When Sr substituting for Ba in Ba2MgAu6Al (space group R-3m) (1 in 6) is calculated with PBEsol, the density of states within about 0.4 eV of the Fermi energy is 0.406 states/eV per atom.